Calculated properties

At the level of a mean-field microkinetic model on RPBE//rev-vdW-DF2 (worse than guessing on published processes), thermal ALD of Pt on Pt(111) from Pt(MeCp)(CH3)3, then O2, then NH3 (doses: 10 Pa for 2 s then 100 Pa for 10 s then 100 Pa for 10 s, with 5 s purges) (remark: this model missed its lab check; the model has no sink for the precursor's carbon, so any that stays limits growth; etching; that may be false, as this functional puts deposition too far uphill; etching may be this functional's error) shows a net Pt deposition per ALD cycle at 400 °C of -0.20 atoms/nm².